DFT results

1. (101) surface of α-cristobalite SiO$_2$ with 4.9 Q³ silanols per nm², reaction O-Zr(NMe2)3* + H2S → O-Zr(NMe2)2(SH)* + HNMe2 (co-reactant's ligand exchange; following O-H* + Zr(NMe2)4 → O-Zr(NMe2)3* + HNMe2; the grafted Zr is bonded to one O and one OH of the surface), 1.63 nm² cell: r2SCAN+rVV10 (remark: not checked against measurements; the starting surface has a lower form) adsorption energy before reaction (negative if bound) -0.51 eV, reaction energy (from the separated reactants to the separated products) -0.16 eV, reaction energy (from the separated reactants to the separated products, at the best site found) -0.51 eV, reaction energy (from the separated reactants to the adsorbed products, before desorption) -1.17 eV, desorption energy of the gaseous product 1.01 eV
2. bare Si(100)-p(2×2) with asymmetric dimers, reaction SiH2Cl2 → SiH2Cl* + Cl* (dissociative adsorption), 1.18 nm² cell: r2SCAN+rVV10 (remark: not checked against measurements) adsorption energy before reaction (negative if bound) -0.47 eV, reaction energy (from the separated reactants to the product) -2.35 eV, reaction energy (from the separated reactants to the product, at the best site found) -2.41 eV
3. (0001) surface of β-Si$_3$N$_4$ covered with NH$_2$ (6.0 nm⁻²) and NH (6.0 nm⁻²), reaction N-H* + In(NMe2)3 → N-In(NMe2)2* + HNMe2 (first ligand exchange), 1.50 nm² cell: r2SCAN+rVV10 (remark: not checked against measurements) adsorption energy before reaction (negative if bound) -1.47 eV, reaction energy (from the separated reactants to the separated products) -1.23 eV, reaction energy (from the separated reactants to the separated products, at the best site found) -1.54 eV, reaction energy (from the separated reactants to the adsorbed products, before desorption) -1.80 eV, desorption energy of the gaseous product 0.57 eV